DFT results

* 4H-SiC:Ga (P63mc, [Ga] = 3.0×10²¹ cm⁻³, 6.25% of C sites), periodic array of neutral dopants, site beside 4 Si (hexagonal), at the undoped r2SCAN lattice, site symmetry 3m, no spin-orbit coupling: HSE06 on r2SCAN geometries (remark: not checked against measurements; another form is close in energy, and other methods may prefer it; the conduction band edge is ill-defined) shift on doping of the fourth-lowest level into which the conduction band edge splits (minority spin) 0.333 eV, spectral weight of the fourth-lowest level into which the conduction band edge splits (minority spin) 23 %
* 4H-SiC:Ge (P63mc, [Ge] = 1.0×10²¹ cm⁻³, 2.08% of C sites), periodic array of neutral dopants, site beside 4 Si (quasi-cubic), at the undoped r2SCAN lattice, site symmetry 3m, no spin-orbit coupling: DFT-r2SCAN (remark: not checked against measurements; another form is close in energy, and other methods may prefer it) shift on doping of the fourth-lowest level into which the conduction band edge splits 0.229 eV, spectral weight of the fourth-lowest level into which the conduction band edge splits 12 %
* 2H-WS<sub>2</sub> (P63/mmc) with a substitutional Br_S density of 5.7×10²⁰ cm⁻³ (1.56% of the S sublattice), bulk layered crystal, periodic array of neutral dopants, at the undoped r2SCAN+rVV10 lattice, no spin-orbit coupling: LAK on r2SCAN+rVV10 geometries (remark: not checked against measurements; its carriers are neither clearly free nor bound; the conduction band edge is ill-defined) shift on doping of the fourth-lowest level into which the conduction band edge splits (majority spin) 0.123 eV, spectral weight of the fourth-lowest level into which the conduction band edge splits (majority spin) 11 %
* 2H-WS<sub>2</sub> (P63/mmc) with a substitutional Cl_S density of 7.7×10²⁰ cm⁻³ (2.08% of the S sublattice), bulk layered crystal, periodic array of neutral dopants, at the undoped r2SCAN+rVV10 lattice, no spin-orbit coupling: LAK on r2SCAN+rVV10 geometries (remark: not checked against measurements; its carriers are neither clearly free nor bound) shift on doping of the fourth-lowest level into which the conduction band edge splits (majority spin) 0.006 eV, spectral weight of the fourth-lowest level into which the conduction band edge splits (majority spin) 25 %